Formula & Case & Theory & Remark & Isotropic hyperfine interaction constant of the ¹⁷O nucleus [MHz] & Principal value of A(¹⁷O) with the smallest magnitude [MHz] & ¹⁷O HFC tensor principal value of intermediate magnitude [MHz] & ¹⁷O hyperfine coupling A_zz (largest-magnitude principal value) [MHz] \\
\hline
amorphous In-Ga-Zn oxide (In:Ga:Zn = 5:1:6) & O atom (neighbours Zn at 1.95 Å (which has 4 O), Zn at 1.95 Å (4 O), Zn at 2.02 Å (4 O), In at 2.26 Å (6 O); 2.46 Å from the defect) at an O vacancy holding two H (charge +1; as two H on metals; the missing O was bonded to 2 In and 1 Ga; nearest metals Ga at 1.7 Å, In at 2.1 Å, Zn at 3.1 Å, In at 3.3 Å and Zn at 3.3 Å) & HSE06 on r2SCAN geometries & a learned potential made the glass; the structure isn't a minimum in HSE06; this form is never the stable one in HSE06 & -42.1 & -23.7 & -23.9 & -78.6 \\